GaIn3Sb4 (space group R3m) by revTPSS -> density of states within about 0.2 eV of the Fermi energy 0.040 states/eV per atom
SnInAg7Au (space group Pm) by PBEsol+D3(BJ) (remark: doubtful: it includes the strain energy of another functional's geometry) -> formation energy 0.04 eV atom⁻¹